Computed values

r2SCAN+rVV10 gives Cu<sub>8</sub>Ge<sub>3</sub> in C2/m a bulk modulus B<sub>0</sub> of 143 GPa.
r2SCAN+rVV10 predicts that Ag<sub>2</sub>SiTe<sub>3</sub> in Imm2 has a bulk modulus B<sub>0</sub> of 47 GPa.
r2SCAN+rVV10 predicts that Tl<sub>2</sub>Cu<sub>2</sub>GeSe<sub>4</sub> in Ibam has a bulk modulus B<sub>0</sub> of 38 GPa.
r2SCAN+U+rVV10 gives double perovskite Ba<sub>2</sub>NiMoO<sub>6</sub> a bulk modulus B<sub>0</sub> of 150 GPa.